Simulation summary

* MgCd2Hg2Te5 (R3m), (11-20) surface, 4.6 Å film: LDA EA 3.5 eV
* (100) MgTl2SiTe4 surface (I-42m), thickness t = 4.2 Å: HISS EA 4.4 eV
* MnRh6Al5 (Cmmm), (010) surface, 12.6 Å film: PBEsol magnetic moment per atom 0.4 μ_B/atom
* Sr2MgPd4Sb3 (P-4m2), Bi substitutional on Sb (5-fold site), doped with 16.7% bismuth: PBEsol DOS near E_F (about ±0.4 eV) 0.432 states/eV per atom
* MgV2Ga4 (I4/mmm), neutral Mg vacancy, periodic cell with 28 atoms: HSE06 DOS near E_F (about ±0.4 eV) 0.333 states/eV per atom
* Pd3Ni (I4/mmm): HSE06 calculated energy band gap 0.0 eV
* Hf4Zn5GaAl6 (Cm), dopants on mutually distant sites: PBEsol (remark: doubtful) pairwise interaction energy ΔE_int (positive = repulsive) 0.028 eV
* (11-20) PdZnF6 surface (R-3), thickness t = 7.5 Å: PBEsol calculated energy band gap 0.3 eV